Calculated properties

## wurtzite AlN (P63mc), S on N's site next to a vacancy of N, charge -1, spin 1/2, about C1 symmetry, nucleus: Al with 3 N at 1.94 to 1.97 Å, with the most spin
DD-PBE0 on HSE06 geometries results
remark: the isotropic part lacks core polarization
²⁷Al isotropic hyperfine coupling constant: 356 MHz
²⁷Al anisotropic hyperfine constant b (A∥ = a + 2b): 17.8 MHz